Q: What does HSE06 give for Zn2TeSO8 [P-4m2, No. 115]?
A: The calculated band gap is 4.47 eV.

Task: estimate the r2SCAN result for C3Ge3Si2 [R3m, No. 160].
Answer: calculated band gap 0.00 eV

Q: What does r2SCAN+SOC give for Cd4Sb2S [I4/mmm, No. 139] (keeping the Ca4Sb2S lattice)?
A: The calculated band gap is 0.00 eV.

Task: estimate the HSE06+D3(BJ) result for C5F2BrI2N [P2_1/c, No. 14].
Answer: calculated band gap 4.09 eV

Q: What does PBEsol+SOC give for W2FePt9 [P4/mmm, No. 123]?
A: The calculated band gap is 0.00 eV.

Q: What does GW (G₀W₀@r2SCAN) give for Mg2SnGe2O8 [C2/m, No. 12]?
A: The calculated band gap is 5.37 eV.

Q: What does PBEsol give for Hf2InO [P6_3/mmc, No. 194]?
A: The calculated band gap is 0.00 eV.

Task: estimate the HSE06 result for BaNa4Y4 [I4/mmm, No. 139].
Answer: calculated band gap 0.00 eV